Computed values

θ-CuAl2(001)/WC-type TaN(0001) coincidence interface with Al and Ta terminations respectively, W on an Al site, one solute atom per 1.08 nm², matched at 3:15 surface cells, rotated by 15°, TaN strained by 0.1% and -3.7% / r2SCAN meta-GGA (remark: not checked against measurements; an idealized interface, with no sites tried inside the TaN; a lower, rearranged form isn't counted; the host has moments that may be an artifact; the conductor would break within itself first; the fracture surfaces are metastable) / E_seg,FS (substitutional site in bulk CuAl2, solute on the CuAl2 fracture surface, negative if favourable) -1.72 eV
W substituting for Al at the coincidence interface of Al-terminated θ-CuAl2(001) with Ti(0001), one solute atom per 1.08 nm², matched at 3:15 surface cells, rotated by 15°, Ti strained by 0.1% and -3.6% / r2SCAN meta-GGA (remark: not checked against measurements; an idealized interface, with no sites tried inside the Ti; the partner has distorted; the host has moments that may be an artifact; the interface was relaxed in a higher electronic state; the conductor would break within itself first; the fracture surfaces are metastable) / E_seg^FS from substitutional bulk CuAl2 to the Ti fracture surface (negative = favorable) 1.52 eV